Simulation summary

| formula | case | theory | remark | result |
|---|---|---|---|---|
| detachment of the CCHCHCHCHCH ring from Mo(cyclo[CCHCHCHCHCH])* on Mo(321), with both the ring and Mo remaining adsorbed | - | harmonic transition-state theory on RPBE//rev-vdW-DF2 | an adsorbate's ring lies on the surface, and has nearly left its metal; the barrier may be far too high, as the path may not begin at the reactant's lowest pose | log10(k1/s⁻¹), forward step, T = 200 °C -3.2; log10(k1/s⁻¹), forward step, T = 300 °C -0.5; log10(k1/s⁻¹), forward step, T = 400 °C 1.5 |
| step HF* → F* + H* on the Al-terminated RuAl(100) surface with a F precoverage of 14.9 nm⁻² | periodic surface cell of 1.07 square nanometres | harmonic transition-state theory on r2SCAN+rVV10//rev-vdW-DF2 | the same calculation in rev-vdW-DF2 missed its lab check on clean surfaces' barriers; the surface itself rearranges; the layer rearranges into a higher form than its reference, and a lower one may exist | log10(k1/s⁻¹), forward step, T = 200 °C 6.3; log10(k1/s⁻¹), forward step, T = 300 °C 7.2; log10(k1/s⁻¹), forward step, T = 400 °C 7.8; lg(k_rev/s⁻¹) at 300 °C, site-normalised, unit coverages -2.2; log10 of the unblocked reaction probability per gas-surface encounter at 300 °C (no blocking by the layer) -4.3 |
| loss of one I atom from adsorbed SiCl3I to the Co/Si-terminated CoSi2(110) surface, leaving SiCl3* and I* | - | harmonic transition-state theory on RPBE//rev-vdW-DF2 | the reactant is unbound in this method, so this means little | log10(k1/s⁻¹), forward step, T = 200 °C 6.1; log10(k1/s⁻¹), forward step, T = 300 °C 7.2; log10(k1/s⁻¹), forward step, T = 400 °C 8.0 |
| reaction tmm* → CH2C(CH)CH2* + H* on Hf/N-terminated HfN(100) | tmm: trimethylenemethane | harmonic transition-state theory on r2SCAN+rVV10//rev-vdW-DF2 | the same calculation in rev-vdW-DF2 missed its lab check on barriers | log10(k1/s⁻¹), forward step, T = 200 °C -2.2; log10(k1/s⁻¹), forward step, T = 300 °C 0.5; log10(k1/s⁻¹), forward step, T = 400 °C 2.3; lg(k_rev/s⁻¹) at 300 °C, site-normalised, unit coverages 4.3 |
| the reaction (CH3)2NNH2* → CH3N(CH2)NH2* + H* on Ru(0001) precovered with 1.9 chd per nm² | 1.59 nm² cell, chd: 1,3-cyclohexadiene | harmonic transition-state theory on optB88-vdW//rev-vdW-DF2 | the same calculation in rev-vdW-DF2 missed its lab check on clean surfaces' barriers; may be too fast, as any rise to the separated fragments isn't counted | log10(k1/s⁻¹), forward step, T = 200 °C 7.1; log10(k1/s⁻¹), forward step, T = 300 °C 8.0; log10(k1/s⁻¹), forward step, T = 400 °C 8.7 |
| reaction Ir(cod)(Cp)* → Ir(cyclo[CCH2CH2CHCHCH2CH2CH])(Cp)* + H* on Ir(111) precovered with 7.4 O per nm² | 1.61 nm² cell, cod: 1,5-cyclooctadiene | harmonic transition-state theory on RPBE//rev-vdW-DF2 | the barrier may be too high, as the path starts above the reactants' lowest state; may be too fast, as any rise to the separated fragments isn't counted; the reactant is unbound in this method, so this means little | log10(k1/s⁻¹), forward step, T = 200 °C -4.1; log10(k1/s⁻¹), forward step, T = 300 °C -1.0; log10(k1/s⁻¹), forward step, T = 400 °C 1.2 |
| the reaction SiBrI* → SiBr* + I* on Mo/Si-terminated tetragonal MoSi2(110) | - | harmonic transition-state theory on rev-vdW-DF2 | this method missed its lab check on barriers; no saddle, as the path falls straight to the products | log10(k1/s⁻¹), forward step, T = 200 °C 11.9; log10(k1/s⁻¹), forward step, T = 300 °C 12.0; log10(k1/s⁻¹), forward step, T = 400 °C 12.1; lg(k_rev/s⁻¹) at 300 °C, site-normalised, unit coverages 11.1 |
| Rh(CH2CHCH2)3* + H* -> Rh(CH2CHCH2)2* + CH3CHCH2* on Rh (100) | - | harmonic transition-state theory on optB88-vdW//rev-vdW-DF2 | the same calculation in rev-vdW-DF2 missed its lab check on barriers; a bond is so stretched that an adsorbate may be little more than its pieces; the saddle is only one stage's, and another may be higher; the barrier may be far too high, as the path may not begin at the reactant's lowest pose; the path may not begin at the reactant's pose; DFT didn't follow the whole path; the saddle is mainly another motion than the bond's breaking | log10 of the forward rate constant in s⁻¹ at 200 °C, per site at unit coverages 0.1; log10 of the forward rate constant in s⁻¹ at 300 °C, per site at unit coverages 2.3; log10 of the forward rate constant in s⁻¹ at 400 °C, per site at unit coverages 3.9 |
| decomposition of Mo(N(CH3)2)4* to Mo(N(CH3)2)3* and N(CH3)2* on the silicon-terminated (110) surface of Mo5Si3 | - | harmonic transition-state theory on RPBE//rev-vdW-DF2 | the barrier may be far too high, as the top wasn't joined to the reactant; no saddle, as the path falls straight to the products | log10(k1/s⁻¹), forward step, T = 200 °C 7.3; log10(k1/s⁻¹), forward step, T = 300 °C 8.1; log10(k1/s⁻¹), forward step, T = 400 °C 8.7; lg(k_rev/s⁻¹) at 300 °C, site-normalised, unit coverages 1.2; log10 of the reactive uptake coefficient per gas-surface collision at T = 300 °C -14.6 |
| reaction SiH2Cl2* → SiH2Cl* + Cl* on Si-terminated PtSi(011) (axes b < a < c) precovered with 15.8 Si per nm² | periodic surface cell of 1.58 square nanometres | harmonic transition-state theory on optB88-vdW//rev-vdW-DF2 | the same calculation in rev-vdW-DF2 missed its lab check on clean surfaces' barriers; the search may have missed a lower arrangement of the layer | log10(k1/s⁻¹), forward step, T = 200 °C 6.1; log10(k1/s⁻¹), forward step, T = 300 °C 7.1; log10(k1/s⁻¹), forward step, T = 400 °C 7.9; log10 of the reactive uptake coefficient per gas-surface collision at T = 300 °C -4.4 |
| the reaction CH3C(CH)O* → CH3C(C)O* + H* on Pt(111) | - | harmonic transition-state theory on RPBE//rev-vdW-DF2 | - | log10(k1/s⁻¹), forward step, T = 200 °C 8.3; log10(k1/s⁻¹), forward step, T = 300 °C 9.3; log10(k1/s⁻¹), forward step, T = 400 °C 10.1; lg(k_rev/s⁻¹) at 300 °C, site-normalised, unit coverages 4.7 |
| Ta(CH3O)2(NH2)(ads) → Ta(CH3O)(NH2)(ads) + CH3O(ads) on ε-TaN(10-11) (N termination) | - | harmonic transition-state theory on rev-vdW-DF2 | this method missed its lab check on barriers | log10(k1/s⁻¹), forward step, T = 200 °C 8.0; log10(k1/s⁻¹), forward step, T = 300 °C 9.0; log10(k1/s⁻¹), forward step, T = 400 °C 9.7; lg(k_rev/s⁻¹) at 300 °C, site-normalised, unit coverages 4.8 |
| HI* dissociation step to H* + I* on IrAl(110), Al/Ir termination, 4.9 I per nm² precoverage | periodic surface cell of 1.02 square nanometres | harmonic transition-state theory on r2SCAN+rVV10//rev-vdW-DF2 | the same calculation in rev-vdW-DF2 missed its lab check on clean surfaces' barriers | log10(k1/s⁻¹), forward step, T = 200 °C 11.4; log10(k1/s⁻¹), forward step, T = 300 °C 11.7; log10(k1/s⁻¹), forward step, T = 400 °C 11.9; lg(k_rev/s⁻¹) at 300 °C, site-normalised, unit coverages 3.3 |
| Ta(CH3)3Cl2* → Ta(CH3)2Cl2* + CH3* on Si/TaSi2(10-12) (Si-terminated substrate, 11.8 added Si/nm²) | periodic surface cell of 1.53 square nanometres | harmonic transition-state theory on optB88-vdW//rev-vdW-DF2 | the same calculation in rev-vdW-DF2 missed its lab check on clean surfaces' barriers; the surface itself rearranges; no saddle, as the path falls straight to the products; may be too fast, as any rise to the separated fragments isn't counted; further bonds break past the saddle | log10(k1/s⁻¹), forward step, T = 200 °C 8.7; log10(k1/s⁻¹), forward step, T = 300 °C 9.1; log10(k1/s⁻¹), forward step, T = 400 °C 9.3; log10 of the reactive uptake coefficient per gas-surface collision at T = 300 °C -1.5 |
| AlH3* → AlH2* + H* on the Al-terminated D0₂₃ ZrAl3(110) surface | - | harmonic transition-state theory on r2SCAN+rVV10//rev-vdW-DF2 | the same calculation in rev-vdW-DF2 missed its lab check on barriers | log10(k1/s⁻¹), forward step, T = 200 °C 9.4; log10(k1/s⁻¹), forward step, T = 300 °C 10.2; log10(k1/s⁻¹), forward step, T = 400 °C 10.7; lg(k_rev/s⁻¹) at 300 °C, site-normalised, unit coverages 11.3; log10 of the reactive uptake coefficient per gas-surface collision at T = 300 °C 0.0 |
| Rh(CH2CHCH2)(CO)2* → Rh(CO)2* + CH2CHCH2* on the (110) face of RhAl, Al/Rh-terminated, with 2.0 CH2CHCH2 nm⁻² preadsorbed | periodic surface cell of 1.01 square nanometres | harmonic transition-state theory on r2SCAN+rVV10//rev-vdW-DF2 | the same calculation in rev-vdW-DF2 missed its lab check on clean surfaces' barriers; the saddle has no imaginary mode on a rigid slab; the saddle is mainly another motion than the bond's breaking; may be too fast, as any rise to the separated fragments isn't counted | log10(k1/s⁻¹), forward step, T = 200 °C 6.5; log10(k1/s⁻¹), forward step, T = 300 °C 7.7; log10(k1/s⁻¹), forward step, T = 400 °C 8.5; log10 of the unblocked reaction probability per gas-surface encounter at 300 °C (no blocking by the layer) 0.0 |
| elementary step CH3CHCHC(CH3)O* → CH3CCHC(CH3)O* + H* on the Al/Cu-terminated θ-CuAl2(101) surface | - | harmonic transition-state theory on rev-vdW-DF2 | this method missed its lab check on barriers | log10(k1/s⁻¹), forward step, T = 200 °C 3.3; log10(k1/s⁻¹), forward step, T = 300 °C 5.1; log10(k1/s⁻¹), forward step, T = 400 °C 6.4; log10 of the reactive uptake coefficient per gas-surface collision at T = 300 °C 0.0 |
| cyclo[CCHCHCHCH]* → CHCHCHCCH* on Al-terminated NiAl(100) | - | harmonic transition-state theory on rev-vdW-DF2 | this method missed its lab check on barriers | log10(k1/s⁻¹), forward step, T = 200 °C -2.0; log10(k1/s⁻¹), forward step, T = 300 °C 0.7; log10(k1/s⁻¹), forward step, T = 400 °C 2.5; base-10 logarithm of the reverse reaction rate constant in s⁻¹ at 300 °C -1.5 |
| reaction H2* → 2 H* on Al/Co-terminated CoAl(110) precovered with 14.3 Al per nm² | periodic surface cell of 0.91 square nanometres | harmonic transition-state theory on r2SCAN+rVV10//rev-vdW-DF2 | the same calculation in rev-vdW-DF2 missed its lab check on clean surfaces' barriers; an adsorbed state may be short-lived; the slab's lower magnetic state isn't used | log10(k1/s⁻¹), forward step, T = 200 °C 4.2; log10(k1/s⁻¹), forward step, T = 300 °C 5.1; log10(k1/s⁻¹), forward step, T = 400 °C 5.8 |
| Al(CH3CH(CH2)CH3)3Cl* → Al(CH3CH(CH2)CH3)3* + Cl* on the Al-terminated Ni2Al3(10-11) surface | - | harmonic transition-state theory on RPBE//rev-vdW-DF2 | no saddle was found on the path | log10(k1/s⁻¹), forward step, T = 200 °C 12.6; log10(k1/s⁻¹), forward step, T = 300 °C 12.8; log10(k1/s⁻¹), forward step, T = 400 °C 12.9; lg(k_rev/s⁻¹) at 300 °C, site-normalised, unit coverages 13.1 |
| I-transfer step Al(CH3CH(CH2)CH3)2* + CuI* → Al(CH3CH(CH2)CH3)2I* + Cu* on Al/Cu-terminated η2-CuAl(001) (b < c < a axis setting) | - | harmonic transition-state theory on r2SCAN+rVV10//rev-vdW-DF2 | the same calculation in rev-vdW-DF2 missed its lab check on barriers | log10 of the forward rate constant in s⁻¹ at 200 °C, per site at unit coverages 5.0; log10 of the forward rate constant in s⁻¹ at 300 °C, per site at unit coverages 6.4; log10 of the forward rate constant in s⁻¹ at 400 °C, per site at unit coverages 7.3; lg(k_rev/s⁻¹) at 300 °C, site-normalised, unit coverages 10.3 |
| reaction Ni(CH2CHCH2)(Cp)* → Ni(CH2CHCH2)* + (Cp)* on Ni-terminated δ-Ni2Si(100) (axes b < a < c) precovered with 5.7 CH3 per nm² | periodic surface cell of 1.05 square nanometres | harmonic transition-state theory on rev-vdW-DF2 | this method missed its lab check on clean surfaces' barriers; the layer rearranges into a higher form than its reference, and a lower one may exist; no saddle, and the path may rise further; may be too fast, as any rise to the separated fragments isn't counted | log10(k1/s⁻¹), forward step, T = 200 °C 4.9; log10(k1/s⁻¹), forward step, T = 300 °C 6.2; log10(k1/s⁻¹), forward step, T = 400 °C 7.2 |
| decomposition of Si3H8* to SiH3SiH2* + SiH3* on amidinate-covered Ni/Si-terminated NiSi(111) at 1.3 iPr-amd/nm² | 1.54 nm² cell, iPr-amd: N,N'-diisopropylacetamidinate | harmonic transition-state theory on RPBE//rev-vdW-DF2 | an adsorbed state may be short-lived; only a state on top of the layer, and a chemisorbed one may have been missed; it may split as it lands; the layer rearranges into a higher form than its reference, and a lower one may exist; the reactant is unbound in this method, so this means little | log10(k1/s⁻¹), forward step, T = 200 °C -8.2; log10(k1/s⁻¹), forward step, T = 300 °C -4.9; log10(k1/s⁻¹), forward step, T = 400 °C -2.6 |
| the reaction SiCl* → Cl* + Si* on Si-terminated tetragonal WSi2(112) precovered with 12.1 O per nm² | 1.24 nm² cell | harmonic transition-state theory on rev-vdW-DF2 | this method missed its lab check on clean surfaces' barriers; the surface itself rearranges; the layer rearranges into a higher form than its reference, and a lower one may exist; an adsorbed state may be short-lived; the barrier may be far too high, as the path may not begin at the reactant's lowest pose; the saddle has no imaginary mode on a rigid slab; may include a further rebuilding of the surface | log10(k1/s⁻¹), forward step, T = 200 °C 7.0; log10(k1/s⁻¹), forward step, T = 300 °C 8.0; log10(k1/s⁻¹), forward step, T = 400 °C 8.6 |